RPBE gives Mg4/Cu(111) (lowest-energy structure found, unreacted with the surface) (remark: the same calculation in r2SCAN+rVV10 missed its lab check) an energy gain per atom on clustering of isolated adatoms (positive if clustering is favorable) of -0.02 eV, a formation energy per atom with respect to bulk metal of 0.01 eV, a cohesive energy per atom of the adsorbed cluster, including its bonding to the surface, vs. free atoms (positive = bound) of 1.33 eV and a fragmentation energy, N → 2 + 2 atoms, both fragments adsorbed of 0.11 eV.

LAK on r2SCAN geometries gives a Zn atom (neighbours O at 1.94, 1.95, 1.98 and 1.99 Å; nearest metal Ga at 3.03 Å; 4.55 Å from the defect) at an O vacancy (charge +1; the missing O was bonded to 1 Ga and 2 Zn; nearest metals Ga at 1.8 Å, Zn at 2.0 Å, Zn at 2.7 Å, Zn at 2.8 Å and Zn at 2.8 Å) in amorphous ternary oxide containing gallium and zinc in a mole ratio of 1 to 5 (remark: not checked against measurements; a learned potential made the glass; the isotropic part lacks core polarization; this form is never the stable one in HSE06) a ⁶⁷Zn isotropic hf coupling of 6.9 MHz, a principal value of A(⁶⁷Zn) with the smallest magnitude of 6.0 MHz, a principal value of A(⁶⁷Zn) with the second-largest magnitude of 6.6 MHz and a largest-magnitude principal value of the ⁶⁷Zn hyperfine tensor of 8.0 MHz.

r2SCAN ΔSCF on r2SCAN+rVV10 geometries predicts that a C atom (in C6H20Hf2N3O3; bonded to 3 H and N; one of 6 alike) of the adsorbed product of the step Hf-O-H* + Hf(NMe2)4 → Hf-O-Hf(NMe2)3* + HNMe2 (earlier: HfCl4 binds at O-H and loses Cl as HCl, then H2O replaces the grafted group's Cl with OH, releasing HCl (three times)) on (101) face of alpha-cristobalite SiO$_2$ carrying 4.9 hydroxyls per square nanometre as single silanols (surface coverage 0.61 nm⁻²) (remark: not checked against measurements; the product may have lower forms) has a shift of the carbon 1s binding energy from that of carbon bonded to 3 H and one N in tetrakis(dimethylamino)hafnium vapour of -0.25 eV, an initial-state (IS) shift of the C 1s core-electron binding energy from that of C attached to 3 H and N in gaseous Hf[N(CH₃)₂]₄ of 0.38 eV and an electronic relaxation contribution to the carbon 1s core-electron binding energy shift relative to C bound to 3 H and N in gas-phase Hf[N(CH3)2]4 of -0.63 eV.

r2SCAN+rVV10 predicts that wurtzite Al0.75Sc0.25N with Ga on 8.33% of the cation sites ((0001) film at -2% biaxial strain, one quasi-random Al32Sc12Ga4N48 cell) (remark: this method missed its lab check) has a high-frequency dielectric constant perpendicular to the c axis of 4.86 and an ε∞ (E ∥ c) of 5.06.

harmonic transition-state theory on r2SCAN+rVV10//rev-vdW-DF2 gives the elementary step *ZnF → *Zn + *F on Ru(0001) (remark: the same calculation in rev-vdW-DF2 missed its lab check on barriers) a log10 k$_f$(200 °C) in s⁻¹ of 8.0, a log10 k$_f$(300 °C) in s⁻¹ of 8.7, a log10 k$_f$(400 °C) in s⁻¹ of 9.2 and a log10 of the site-normalized backward rate constant in s⁻¹ at unit coverages, 300 °C of 10.3.

PBE0-D3(BJ) on r2SCAN+rVV10 geometries predicts that the reaction Si-Si + H2O → Si-OH + H-Si of one molecule with one Si-Si bond in amorphous Si$_{40}$O$_{70}$ (SiOₓ, x = 1.75) (mean of representative bonds, n = 3) (remark: barely checked against measurements; the glass is a bond-switching model; probably about 0.2 eV too low, to judge by coupled cluster on molecules; many such bonds gave no path) has an E(TS) − E(free molecule) − E(empty glass) of 1.87 eV and a reaction barrier measured from the molecule's most stable state beside the bond of 2.09 eV.

r2SCAN+rVV10 predicts that an O atom (in CO; bonded to C, and to W of the surface) of the adsorbed product of the step CoCp(CO)2 → Co(C5H5)(CO)* + CO* on bare W(110) surface (surface coverage 0.88 nm⁻²) (remark: the product may have lower forms) has a length of the O–C bond of 1.26 Å, an O–W bond length to the surface of 2.23 Å and a vertical offset Δz from the highest non-H atom of the pre-adsorption surface of 2.2 Å.

HSE06 (relaxed in HSE06) predicts that nitrogen substituting for oxygen in amorphous indium zinc oxide with In:Zn = 2:1 (site: O, original first shell: 3 In at 2.09/2.22/2.25 Å + 1 Zn at 2.47 Å) (remark: a learned potential made the glass; not checked against measurements, and a related check on crystals missed; one site in one model; includes a lasting rearrangement of the glass) has a (0/−) CTL below the CBM of 0.98 eV, a (+/−) CTL above the VBM of 1.97 eV and a (0/−) CTL above the VBM of 0.96 eV.

r2SCAN meta-GGA gives a Zn atom (bonded to 4 O at 1.92 to 2.05 Å) in amorphous InGaZnO4 of low density (4.75 g/cm³) (defect-free, quenched sample 2) (remark: such values missed their lab check; a learned potential made the glass) a ⁶⁷Zn quadrupolar coupling constant C_Q of 19.0 MHz and a quadrupolar asymmetry parameter η$_Q$ of 0.67.

ωB97M-V//ωB97X-D3(BJ) gives gaseous IrMeCl2 (name: dichloro(methyl)iridium) (remark: not checked against measurements; a ground state's spin is unsure) an adiabatic ionization energy of 9.38 eV.

rev-vdW-DF2 predicts that CCHCHCCCHO(ads) on Ir(211) (remark: this method missed its lab check) has an energy of formation from CH$_4$(g), H$_2$O(g) and H$_2$(g) of 6.09 eV.

B3LYP-D4/C-PCM gives the third transition state in the aqueous cleavage of the Si-C bond of SiF3-CH3 (a cluster model of a low-k organosilicate) by F⁻ (4 further explicit waters, etchant at 1 mol/L, associative path; at this point: Si-C breaks and H transfer) a Si–C(leaving group) distance of 2.156 Å and a modulus of the imaginary frequency ω$_i$ of 1517 cm⁻¹.